| Compound | System | Method | Remark | E_vac − E_VBM [eV] |
|---|---|---|---|---|
| ScSbSe2Te | sheet, +1% biaxial strain in its plane | GGA-PBE | doubtful | 4.69 |
| SnZrS2Se2 | 2D sheet | HSE | doubtful | 6.45 |